Computed values

Q: What does DFT (PBEsol) give for Mo₃SiO₄ [#44] (on the lattice of Ti3SiO4)?
A: The mean distance to the nearest neighbour is 2.092 Å and the mean distance from the Mo site to its first shell of neighbours is 2.080 Å.

Q: What does r2SCAN meta-GGA give for PdPtTe₄ [#14] (+2.4% uniaxial strain along [001], other dimensions held)?
A: The mean distance to the nearest neighbour is 2.745 Å, the shortest distance from Te to its first shell of neighbours is 2.736 Å and the longest distance from Te to its first shell of neighbours is 3.064 Å.

Q: What does DFT (PBEsol) give for NaPF6 [R-3] (on the lattice of NaAsF6)?
A: The mean distance to the nearest neighbour is 1.717 Å and the mean distance from the P site to its 6 nearest neighbours is 1.629 Å.

Task: estimate the DFT (PBEsol) result for W2MoO9 [Cmmm] (+2.25% shear strain between [001] and [010]).
Answer: mean distance to the nearest neighbour 1.901 Å, shortest distance from O to its first shell of neighbours 1.897 Å and longest distance from O to its first shell of neighbours 1.908 Å

Task: estimate the DFT (PBE) result for a 2D form of AlN (+1.6% biaxial strain in its plane).
Answer: mean distance to the nearest neighbour 1.839 Å, height between the outermost atoms 0.000 Å, shortest distance from Al to its first shell of neighbours 1.839 Å and longest distance from Al to its first shell of neighbours 1.839 Å

Task: estimate the DFT (PBEsol) result for a 2D form of SnS.
Answer: mean distance to the nearest neighbour 2.553 Å, height between the outermost atoms 2.811 Å, lattice constant a 4.059 Å and mean distance from the Sn site to its 5 nearest neighbours 2.816 Å

Q: What does DFT (PBE) give for TaGeC₂ [#156] (on the lattice of TaSiC2)?
A: The mean distance to the nearest neighbour is 1.986 Å and the mean distance from the Ge site to its 4 nearest neighbours is 1.964 Å.

Task: estimate the rev-vdW-DF2 result for h-BN [P63/mmc] (+3.6% uniaxial strain along [1-100], other dimensions held).
Answer: mean distance to the nearest neighbour 1.466 Å, shortest distance from B to its first shell of neighbours 1.466 Å and longest distance from B to its first shell of neighbours 1.494 Å

Task: estimate the DFT (PBEsol) result for GaScAl2O6 [R3] (-2.25% biaxial strain in the (0001) plane, other dimensions held).
Answer: mean distance to the nearest neighbour 1.883 Å, shortest distance from Al to its first shell of neighbours 1.854 Å and longest distance from Al to its first shell of neighbours 1.975 Å

Task: estimate the DFT (PBEsol) result for Ti₃ZrSi₃Ge [#6] (+1.6% biaxial strain in the (001) plane, other dimensions held).
Answer: mean distance to the nearest neighbour 2.552 Å, shortest distance from Zr to its first shell of neighbours 2.653 Å and longest distance from Zr to its first shell of neighbours 2.940 Å

Q: What does DFT (PBE) give for WTiO₅ [#107] (on the lattice of SnWO5)?
A: The mean distance to the nearest neighbour is 1.897 Å and the mean distance from the Ti site to its 5 nearest neighbours is 1.965 Å.

Q: What does DFT (PBEsol) give for ZnMgO₂ [#166] (+2.4% biaxial strain in the (0001) plane, other dimensions held)?
A: The mean distance to the nearest neighbour is 2.147 Å, the shortest distance from Zn to its first shell of neighbours is 2.172 Å and the longest distance from Zn to its first shell of neighbours is 2.172 Å.